According to r2SCAN+rVV10, Au (111) grown on InAs (111)A has a shortest interatomic distance across the interface of 2.44 Å and an interface dipole of 0.35 eV.